With DFT-r2SCAN, we obtain for the Σ7 (321) symmetric tilt boundary about [1̄11] in CsCl-type RuAl with titanium in place of aluminum (1.0 solute atoms/nm²) (remark: not checked against measurements; the solute's site lies off the boundary plane) a ΔE_seg, most stable site, referenced to the like site in bulk RuAl (negative for binding) of 0.03 eV.